Simulation summary

Compound	Functional	Remark	log10 of the permeation rate per pore in s⁻¹ from the gas at 1 bar and 25 °C	log10 of the permeation rate per pore in s⁻¹ from the gas at 1 bar and 400 °C
one Ne atom on free-standing monolayer h-BN with a four-atom hole (one N and its three neighbours) whose 6 rim atoms each carry one H	transition-state theory on RPBE-D3(0) on r2SCAN+rVV10 geometries	not checked against measurements; rough, by a factor of ten or more; no tunnelling	-3.9	1.8